First-principles data

At the ωB97X-D3(BJ) level, the activated complex through which HfI4 and GeH4 exchange ligands in the gas phase to form HfHI3 and GeH3I (on the singlet potential energy surface) shows a distance between the Ge and I atoms of the bond being made of 2.71 angstrom and a MBO(Ge···I) for the bond being formed of 0.67.